DFT results

Mo(110)-(2×1)-O (θ = 1/2, 3-fold hollow sites), surface Mo atom (bonded to 2 O and 10 Mo, and to Ru of the adsorbate; 1.2 Å below the adsorbate-free surface's top heavy atom) beside reacted (benzene)(1,3-cyclohexadiene)ruthenium (split into C6H8Ru (on Mo and O) and C6H6 (with no bond to the surface)), surface coverage 0.89 nm⁻²; PBEsol ΔSCF on r2SCAN+rVV10 geometries (remark: its lab check passed, but had no case like this; other products may be lower); Mo 3d5/2 core-level binding energy relative to E_F (calibrated against one experimental peak): 228.18 eV; XPS chemical shift of Mo 3d5/2 from the substrate component: 0.29 eV